HfTiS4 (C2/m) / r2SCAN+rVV10 (remark: doubtful) / electron effective mass m*: 0.58 m_0
Hf2VS4Te2, point defect P_{S} (next to 1 Hf and 2 V) in a sheet, 1 in 12 / PBEsol / electronic density of states near the Fermi level (within about 0.4 eV): 0.425 states/eV per atom / spin polarisation near the Fermi level: 46.08 % / net spin magnetisation per cell: 3.415 Bohr magnetons / largest atomic spin magnetic moment: 1.241 Bohr magnetons